{"formula": "pristine Ru(0001)", "case": "reaction HfCl4 → HfCl3* + Cl* at a full inhibitor layer of acetylacetone (enol) (bound by Hacac → C5H7O2* + ½ H2; 2.5 per nm²), cell footprint 1.57 nm², gas pressure set to 10 Pa", "xc": "transition-state theory on r2SCAN+rVV10", "remark": "not checked against measurements; the inhibitors move aside, over an unknown barrier; the product can fall back, so it assumes a further step that takes 1 s; with estimated vibrations", "log₁₀ of the net reaction rate per surface site (s⁻¹) at 150 °C, side reactions ignored": -2.8, "log₁₀ of the net reaction rate per surface site (s⁻¹) at 250 °C, side reactions ignored": -3.5, "log₁₀ of the net reaction rate per surface site (s⁻¹) at 350 °C, side reactions ignored": -5.0}
{"formula": "a-SiO2 slab with 4.1 surface OH per nm²", "case": "reaction OH* + BuNH2 → C4H10N* + H2O (BuNH2 = butylamine), cell footprint 1.45 nm², gas pressure set to 10 Pa", "xc": "transition-state theory on HSE06-D3(BJ)//r2SCAN+rVV10", "remark": "r2SCAN+rVV10 missed its lab check on sticking probabilities; a lower path may exist; one patch of a glass that a learned potential made; the slab has a lower form", "log₁₀ of the net reaction rate per surface site (s⁻¹) at 150 °C, side reactions ignored": -8.3, "log₁₀ of the net reaction rate per surface site (s⁻¹) at 250 °C, side reactions ignored": -5.7, "log₁₀ of the net reaction rate per surface site (s⁻¹) at 350 °C, side reactions ignored": -5.0, "log₁₀ of the net reaction rate per surface site (s⁻¹) at 450 °C, side reactions ignored": -4.5}
{"formula": "a-TiO2 slab with 4.1 surface OH per nm²", "case": "reaction [C6H6N]* + MoCl5 → Cl* + [C6H6N]MoCl4 at a full inhibitor layer of aniline (bound by aniline + OH* → C6H6N* + H2O; 2.7 per nm²), cell footprint 1.46 nm², gas pressure set to 10 Pa", "xc": "transition-state theory on rev-vdW-DF2//r2SCAN+rVV10", "remark": "not checked against measurements; from a constrained structure, not a true saddle; in the adsorbed product the ligand only bridges to the surface; its electronic state is in doubt; one patch of a glass that a learned potential made; the products lie above the transition state; with estimated vibrations", "log₁₀ of the net reaction rate per surface site (s⁻¹) at 250 °C, side reactions ignored": 4.1, "log₁₀ of the net reaction rate per surface site (s⁻¹) at 400 °C, side reactions ignored": 4.1, "log₁₀ of the net reaction rate per surface site (s⁻¹) at 550 °C, side reactions ignored": 4.0}
{"formula": "bare TiN(100)", "case": "reaction MoOCl4 → MoOCl3* + Cl* at a full inhibitor layer of butanal (bound by butanal → C4H7O* + ½ H2; 5.6 per nm²), less one molecule per cell,, 1.78 nm² cell, gas at 10 Pa", "xc": "transition-state theory on optB88-vdW//r2SCAN+rVV10", "remark": "not checked against measurements; from a constrained structure, not a true saddle; its electronic state is in doubt; other bonds change too; the adsorbed precursor is ionized, so this holds only at about one per cell; with estimated vibrations", "log₁₀ of the net reaction rate per surface site (s⁻¹) at 250 °C, side reactions ignored": 4.2, "log₁₀ of the net reaction rate per surface site (s⁻¹) at 400 °C, side reactions ignored": 4.1, "log₁₀ of the net reaction rate per surface site (s⁻¹) at 550 °C, side reactions ignored": 2.0}
{"formula": "a-Si3N4 with 4.3 NH2/nm² and 4.3 NH/nm²", "case": "reaction N-H* + RuCpEt(CO)2 → N-RuEt(CO)2* + CpH (RuCpEt(CO)2 = dicarbonyl(cyclopentadienyl)(ethyl)ruthenium) at a full inhibitor layer of acetic acid (bound by AcOH + NH2* → C2H3O2* + NH3; 4.3 per nm²), less one molecule per cell,, cell footprint 1.16 nm², gas pressure set to 10 Pa", "xc": "transition-state theory on r2SCAN+rVV10", "remark": "not checked against measurements; its edge-sharing tetrahedra may be unusually reactive; one patch of a glass that a learned potential made; the slab has a lower form; with estimated vibrations", "log₁₀ of the net reaction rate per surface site (s⁻¹) at 150 °C, side reactions ignored": -19.9, "log₁₀ of the net reaction rate per surface site (s⁻¹) at 250 °C, side reactions ignored": -16.4, "log₁₀ of the net reaction rate per surface site (s⁻¹) at 350 °C, side reactions ignored": -14.1}
{"formula": "pristine W(110)", "case": "reaction Zr(NMe2)4 → Zr(NMe2)3* + NMe2* (Zr(NMe2)4 = tetrakis(dimethylamido)zirconium) at a full inhibitor layer of acetylacetone (enol) (bound by Hacac → C5H7O2* + ½ H2; 2.7 per nm²), cell footprint 1.48 nm², gas pressure set to 10 Pa", "xc": "transition-state theory on r2SCAN+rVV10", "remark": "not checked against measurements; from a constrained structure, not a true saddle; the inhibitors move aside, over an unknown barrier; the product can fall back, so it assumes a further step that takes 1 s; with estimated vibrations", "log₁₀ of the net reaction rate per surface site (s⁻¹) at 150 °C, side reactions ignored": -32.0, "log₁₀ of the net reaction rate per surface site (s⁻¹) at 250 °C, side reactions ignored": -29.8, "log₁₀ of the net reaction rate per surface site (s⁻¹) at 350 °C, side reactions ignored": -28.3}
{"formula": "amorphous MoO3 with 4.1 OH/nm² (model of the native oxide on Mo)", "case": "reaction OH* + AcOH → OAc* + H2O (AcOH = acetic acid), cell footprint 1.46 nm², gas pressure set to 10 Pa", "xc": "transition-state theory on r2SCAN+rVV10", "remark": "this method missed its lab check on sticking probabilities; a lower path may exist; one patch of a glass that a learned potential made", "log₁₀ of the net reaction rate per surface site (s⁻¹) at 150 °C, side reactions ignored": 3.0, "log₁₀ of the net reaction rate per surface site (s⁻¹) at 250 °C, side reactions ignored": 3.0, "log₁₀ of the net reaction rate per surface site (s⁻¹) at 350 °C, side reactions ignored": 2.7, "log₁₀ of the net reaction rate per surface site (s⁻¹) at 450 °C, side reactions ignored": 2.3}
{"formula": "AlN(0001) fully covered by NH2 and NH3 in a 3:1 ratio, one per top Al site", "case": "reaction N-H* + Hf(NEtMe)4 → N-Hf(NEtMe)3* + HNEtMe (Hf(NEtMe)4 = tetrakis(ethylmethylamido)hafnium), cell footprint 1.00 nm², gas pressure set to 10 Pa", "xc": "transition-state theory on ωB97M-V//r2SCAN+rVV10", "remark": "r2SCAN+rVV10 missed its lab check on sticking probabilities; crowded by its periodic images; the polar slab has an unscreened field", "log₁₀ of the net reaction rate per surface site (s⁻¹) at 150 °C, side reactions ignored": -3.9, "log₁₀ of the net reaction rate per surface site (s⁻¹) at 250 °C, side reactions ignored": -4.1, "log₁₀ of the net reaction rate per surface site (s⁻¹) at 350 °C, side reactions ignored": -4.2, "log₁₀ of the net reaction rate per surface site (s⁻¹) at 450 °C, side reactions ignored": -4.3}